Calculated properties

an optimally tuned hybrid with spin-orbit coupling gives rhombohedral AlSiTe (R3̄m) a calculated band gap of 1.6 eV.
r2SCAN predicts that tetragonal intermetallic LaPd₂Zn₉ (I4₁/amd) has a volume of 16 Å³ per atom.
RPBE predicts that the (110) face of cubic iron aluminum germanide (Fe₂AlGe) (Fm3̄m) has an adsorption energy of O by RPBE of -0.81 eV, an adsorption energy of C by RPBE of 1.76 eV and an adsorption energy of C less that of O by RPBE of 2.57 eV.
band alignment in G0W0 (on r2SCAN's bands) gives the (0001) surface of BiGeTe3 (R-3) (against: InP) an ionisation energy by G0W0 of 5.59 eV, an electron affinity by G0W0 of 4.65 eV, a barrier for electrons from InP by G0W0 at the most stable face of -0.11 eV, a barrier for holes from InP by G0W0 at the most stable face of -0.40 eV and a limiting barrier from InP by G0W0 of -0.40 eV.